Computed values

chalcopyrite AgInS2 (I-42d), Ti_In, 1/10 substitution by r2SCAN meta-GGA -> lattice constant a 5.870 Å, lattice constant c 11.34 Å, mean distance from the doped site to its 4 nearest neighbours 2.354 Å, change in volume per atom -0.818 %
Ga5PAs2Sb2 (I-4m2), (100) slab, d_slab = 4.1 Å by SOGGA -> ionization energy 4.76 eV
TaIr2 (I41/amd), (001) surface, 12.0 Å film by r2SCAN meta-GGA -> work function 5.08 eV
CaRhGa3 (I4mm), Li substituting for Ga (8-fold site), 1 in 15 by DFT (PBEsol) -> substitution energy 0.61 eV